free-standing (001) slab of antipolar orthorhombic (Pbca) Hf$_{0.5}$Zr$_{0.5}$O$_2$ with 6 cation layers, layered order with alternate Hf and Zr planes, 10.0 × 5.2 × 5.1 Å reference cell for indices, +1.5% biaxial lattice strain, no surface passivation by r2SCAN+rVV10 (remark: not checked against measurements) → σ$_{xx}$ of the identically strained bulk (x ∥ 5.32 Å in-plane lattice vector, tensile > 0) 7.67 GPa, bulk stress σ$_{yy}$ at the same strain (y in-plane and perpendicular to the 5.32 Å cell edge, tension positive) 6.82 GPa, magnitude of the in-plane shear stress along the 5.32 Å cell edge in the bulk crystal at the same strain 0.01 GPa, longitudinal surface stress along the 5.32 Å edge of the surface cell (negative if compressive) 0.01 N/m, tension-positive surface stress at right angles to the cell's 5.32 Å side -3.10 N/m, absolute value of the shear surface stress τ$_{xy}$ with x parallel to the 5.32 Å lattice vector 0.02 N/m